The (11-20) surface of AuInTe2 (P3m1) (9.1 Å film) was studied in DFT (LDA), where its electron affinity equals 4.44 eV. thenardite (Na2SO4) (Fddd) was studied in HSE06@PBE, where its computed electronic band gap equals 7.01 eV. tetragonal NiRu intermetallic (P4/mmm) was studied in DFT (r2SCAN), where its lattice parameter along the a axis equals 2.570 angstrom, its c-axis lattice parameter equals 3.656 angstrom, its crystallographic density Dx equals 10.98 g/cm3, its mean NN distance equals 2.570 angstrom and its smallest interatomic separation equals 2.570 angstrom. Within SevenNet-l3i5 (machine-learned potential), monoclinic Ge4Mo2Si2W (C2/m) is found to have a ΔEf of -0.19 eV/atom. a cubic Ti(111) slab (Fm-3m) (19.0 Å film) was studied in DFT (PBEsol), where its average DOS within approximately ±0.2 eV of the Fermi level equals 1.828 states/eV per atom. Within PBEsol+D3, a monoclinic ordered Sn0.5Si0.5O2(010) slab (P2_1/c) (4.6 Å film) (remark: doubtful: it includes the strain energy of another functional's geometry) is found to have a surface energy σ of 1.47 J/m^2. Within AM05, the (001) surface of WMo (P21/m) (15.6 Å film) is found to have a work function of 3.70 eV. Within MS2, a rhombohedral C2SiTi(11-20) slab (R3m) (9.5 Å film) is found to have a computed electronic band gap of 0.94 eV. The neutral Cs_{i} defect in trigonal cesium niobium fluoride Cs2NbF6 (P-3m1) (27-atom cell) was studied in DFT (PBE) (remark: doubtful), where its average DOS within approximately ±0.4 eV of the Fermi level equals 0.622 states/eV per atom. Within SevenNet-0+D3(BJ) (machine-learned potential), a 2D slab of rhombohedral ordered In0.5Ga0.5Se (R3m) (2 layers) is found to have an energy of cleavage of 0.30 J/m^2. triclinic ordered Sc0.125Ga0.125Al0.75N (P1) was studied in PET-OMAD-S (machine-learned potential), where its incompressibility equals 187 GPa. A (001) surface slab of barium lanthanum hafnium oxide BaLa2HfO6 (about 9 Å thick (on the ordered crystal's own axes)) was studied in DFT (PBEsol), where its lattice parameter along the a axis equals 5.852 angstrom, its b lattice parameter equals 6.343 angstrom, its mean NN distance equals 2.166 angstrom and its geometric thickness (center to center of the outermost atoms) equals 7.967 angstrom.